{"compound": "aminated monoclinic HfO2(001), with 3.8 bridging NH2 and 3.8 bridging OH per nm²", "system": "reaction HfCl4 → HfCl3* + Cl*, 1.06 nm² cell", "method": "ωB97M-V//r2SCAN+rVV10", "remark": "not checked against measurements; the slab has a lower form", "reaction energy with the products still adsorbed, referenced to the separated reactants [eV]": -1.98}